Computed values

MACE-MPA-0 (machine-learned potential) predicts that a neutral Te vacancy defect in wurtzite MgTe (supercell size: 36 atoms, chemical potential limit: Te-rich) has a defect formation energy of 3.74 eV. PBE+D3(BJ) gives a neutral Te vacancy defect (site 3 of 6) in HgTe2Zn (space group No. 156) (relative to the pure elements, supercell of 36 atoms) (remark: doubtful: it includes the strain energy of another functional's geometry) a defect formation energy of 1.86 eV. PET-OMAD-S (machine-learned potential) predicts that a neutral Pd vacancy defect in Al4PdZn (space group No. 166) (relative to the pure elements, supercell of 24 atoms) has a defect formation energy of 3.03 eV. DFT-PBE gives a neutral Cd vacancy defect (site 4 of 4) in Cd4Hg2S3Se3 (space group No. 1) (relative to the pure elements, supercell of 24 atoms) (remark: doubtful: it includes the strain energy of another functional's geometry) a defect formation energy of 3.27 eV. DFT-PBEsol predicts that a neutral Fe vacancy defect in Fe4GeMgO8 (space group No. 216) (relative to the pure elements, supercell of 28 atoms) (remark: doubtful) has a defect formation energy of 1.32 eV. SevenNet-l3i5 (machine-learned potential) predicts that a neutral O vacancy defect (site 4 of 6) in Hf3O8Zr (space group No. 38) (relative to the pure elements, supercell of 24 atoms) has a defect formation energy of 6.21 eV. PBE+D3 predicts that neutral antisite Sb on the Bi sublattice (next to 4 Se and 2 Te) in a sheet of Bi2InSbSe3Te3 (relative to the pure elements, supercell of 20 atoms) (remark: doubtful: it includes the strain energy of another functional's geometry) has a defect formation energy of 0.37 eV. DFT (LDA) predicts that a neutral interstitial H atom in SSeTa (space group No. 186) (relative to the pure elements, supercell of 24 atoms) (remark: doubtful: it includes the strain energy of another functional's geometry) has a defect formation energy of 0.15 eV.